{"compound": "SrMn(CO3)2", "space_group": "P21", "method": "r²SCAN+U", "crystallographic density Dx [g/cm³]": 3.63, "energy above the convex hull of competing phases [meV/atom]": 41}
{"compound": "MgBeO2", "space_group": "P41212", "method": "r2SCAN", "crystallographic density Dx [g/cm³]": 2.91, "energy above the convex hull of competing phases [meV/atom]": 126, "cohesive energy (E_coh) [eV/atom]": 5.65}
{"compound": "rhombohedral Bi", "space_group": "R-3m", "method": "r²SCAN+rVV10", "crystallographic density Dx [g/cm³]": 9.77, "energy above the convex hull of competing phases [meV/atom]": 0, "cohesive energy (E_coh) [eV/atom]": 2.55, "electronic density of states at the Fermi level N(EF) [per eV per atom]": 0.07, "experimental value": "density 9.803 g/cm³ (rhombohedral A7, 298 K), cohesive energy 2.16 eV per atom"}
{"compound": "hexagonal CN3Ta", "space_group": "P-6m2", "method": "r²SCAN+rVV10", "crystallographic density Dx [g/cm³]": 5.84, "cohesive energy (E_coh) [eV/atom]": 6.56, "electronic density of states at the Fermi level N(EF) [per eV per atom]": 0.174}
{"compound": "CaNiMoO6", "space_group": "P-1", "method": "r²SCAN+U", "crystallographic density Dx [g/cm³]": 4.50, "electronic density of states at the Fermi level N(EF) [per eV per atom]": 0.067}
{"compound": "Ba3MgO4", "space_group": "P4/nmm", "method": "r²SCAN+rVV10", "crystallographic density Dx [g/cm³]": 5.77, "energy above the convex hull of competing phases [meV/atom]": 18, "cohesive energy (E_coh) [eV/atom]": 5.35}
{"compound": "monoclinic AlRu3Sb4", "space_group": "P2/m", "method": "r²SCAN+rVV10", "crystallographic density Dx [g/cm³]": 8.78, "energy above the convex hull of competing phases [meV/atom]": 74, "cohesive energy (E_coh) [eV/atom]": 4.70, "electronic density of states at the Fermi level N(EF) [per eV per atom]": 0.17}
{"compound": "monoclinic Hf5Nb3", "space_group": "C2/m", "method": "r2SCAN", "crystallographic density Dx [g/cm³]": 11.73, "energy above the convex hull of competing phases [meV/atom]": 44, "cohesive energy (E_coh) [eV/atom]": 6.34, "electronic density of states at the Fermi level N(EF) [per eV per atom]": 0.90}
{"compound": "trigonal GeNbO6Sc", "space_group": "P-31m", "method": "r2SCAN", "crystallographic density Dx [g/cm³]": 5.25, "energy above the convex hull of competing phases [meV/atom]": 117, "cohesive energy (E_coh) [eV/atom]": 6.22}
{"compound": "triclinic Ca3MoO5", "space_group": "P-1", "method": "r2SCAN", "crystallographic density Dx [g/cm³]": 4.16, "energy above the convex hull of competing phases [meV/atom]": 80, "cohesive energy (E_coh) [eV/atom]": 5.72}
{"compound": "monoclinic GeIn2Se4", "space_group": "C2/m", "method": "r²SCAN+rVV10", "crystallographic density Dx [g/cm³]": 5.89, "energy above the convex hull of competing phases [meV/atom]": 64, "cohesive energy (E_coh) [eV/atom]": 3.38}
{"compound": "rhombohedral KO3Ru", "space_group": "R-3", "method": "r2SCAN", "crystallographic density Dx [g/cm³]": 4.29, "energy above the convex hull of competing phases [meV/atom]": 31, "cohesive energy (E_coh) [eV/atom]": 4.53}